DFT results

| compound | space group | functional | result |
|---|---|---|---|
| V3GaC | Cmcm | DFT-r2SCAN | V/N 12.0 A^3/atom |
| Ni5Ca6O15 | P21, no. 4 | DFT-HSE06 | theoretical min. direct gap 2.52 eV |
| C8H4ClN2OTl | P21/c, no. 14 | r²SCAN+rVV10 | ⟨q_Bader⟩(Tl) 0.78 e; ⟨q_Bader⟩(C) 0.21 e; ⟨q_Bader⟩(O) -0.71 e; ⟨q_Bader⟩(N) -0.90 e; ⟨q_Bader⟩(H) 0.07 e; ⟨q_Bader⟩(Cl) -0.25 e |
| Ga4InPt | P21/m, no. 11 | DFT-r2SCAN | imaginary part of the dielectric constant due to interband transitions at 0.5 eV 86; imaginary part of the dielectric constant due to interband transitions at 0.75 eV 81; imaginary part of the dielectric constant due to interband transitions at 1 eV 74; imaginary part of the dielectric constant due to interband transitions at 1.25 eV 61; imaginary part of the dielectric constant due to interband transitions at 1.5 eV 48; imaginary part of the dielectric constant due to interband transitions at 2 eV 30 |
| Au2O6S | Pc, no. 7 | DFT-r2SCAN | sulfur electric field gradient (Vzz) 0.60 ×10²¹ V/m²; EFG asymmetry (S) 0.38; magnitude of the S quadrupole coupling constant 1.01 MHz; highest NQR transition frequency for S 0.514 MHz |
| YNaRbCl5 | C2/c, no. 15 | r²SCAN+rVV10 | hull distance 61 meV per atom; E_coh per atom 4.06 eV per atom; ρ 2.52 g/cm³ |
| Na3VP3O9N | P213 | r²SCAN+U | nitrogen electric field gradient (Vzz) -7.75 ×10²¹ V/m²; EFG asymmetry (N) 0.00; magnitude of the N quadrupole coupling constant 3.83 MHz; highest NQR transition frequency for N 2.87 MHz |
| CuBaP2O7 | P-1, no. 2 | DFT-r2SCAN | dNN(P–O) 1.49 angstrom; dNN(Cu–O) 1.94 angstrom; dNN(Ba–O) 2.70 angstrom |